compound, space group, theory, result
BaTiF₆, "Fm-3m, cubic", r²SCAN+SOC, depth of the split-off band below the valence-band maximum 0.032 eV; spin splitting ΔEVB 0.00 meV; linear-in-k valence-band spin-splitting parameter 0.00 eV Å; CB spin splitting 0.00 meV; conduction-band spin-splitting coefficient α 0.00 eV Å
Ni₁₅GaSi₄, "P4/mmm, tetragonal", r2SCAN, EFG Vzz (Ga) 0.64 ×10²¹ V/m²; η of the EFG at Ga 0.00; abs(CQ) for Ga 2.66 MHz; highest Ga NQR frequency 1.33 MHz